First-principles data

Task: estimate the hybrid DFT (HSE06) result for In replacing Hf near the interface of an amorphous HfO2 layer on amorphous InGaZn4O7 (1.1 Å into the amorphous HfO2 from interface 2, at a site bonded to 6 O) (remark: one site in one model; a metastable level; not converged with the cell's size; this method missed its lab check).
Answer: (0/-1) charge transition level above the a-InGaZn4O7 VBM 1.15 eV, thermodynamic transition level (0/-1), energy below the conduction band minimum of amorphous InGaZn4O7 1.33 eV, (0/-1) charge transition level above the a-HfO2 VBM 1.13 eV and thermodynamic transition level (0/-1), energy below the conduction band minimum of amorphous HfO2 4.42 eV